| Compound | Space group | Theory | Result |
|---|---|---|---|
| Ge2 La1 Mn1 | P21/m | r²SCAN | absolute value of eQV_zz/h at the manganese nucleus 10.1 MHz; position of the highest-frequency peak in the manganese NQR spectrum 2.84 MHz |
| SrAs2P | C2/m | r²SCAN | absolute value of eQV_zz/h at the arsenic nucleus 236 MHz; position of the highest-frequency peak in the arsenic NQR spectrum 124 MHz; principal component of the electric field gradient at the phosphorus site -8.76 ×10²¹ V/m²; EFG asymmetry parameter η at the P site 0.01 |
| Co1 F6 Mg1 | R-3 | r2SCAN+U | absolute value of eQV_zz/h at the cobalt nucleus 143 MHz; position of the highest-frequency peak in the cobalt NQR spectrum 30.6 MHz; principal component of the electric field gradient at the fluorine site 19.2 ×10²¹ V/m²; EFG asymmetry parameter η at the F site 0.06 |
| Pd6GaSb2 | P-62m | r²SCAN | absolute value of eQV_zz/h at the antimony nucleus 186 MHz; position of the highest-frequency peak in the antimony NQR spectrum 55.7 MHz |